Computed values

gas-phase reaction Sb(NEtMe)3 → Sb(NHMe)(NEtMe)2 + C2H4 | transition-state theory on ωB97M-V//PBE0-D3(BJ) (remark: not checked against measurements) | log10 k∞ (s⁻¹) at 200 °C -16.0 | log10 k∞ (s⁻¹) at 300 °C -10.9 | log10 k∞ (s⁻¹) at 400 °C -7.3
gas-phase reaction AsH2(OEt) → AsH + EtOH | transition-state theory on ωB97M(2)//PBE0-D3(BJ) (remark: not checked against measurements; the products need a change of spin) | log10 k∞ (s⁻¹) at 200 °C -10.1 | log10 k∞ (s⁻¹) at 300 °C -5.9 | log10 k∞ (s⁻¹) at 400 °C -3.0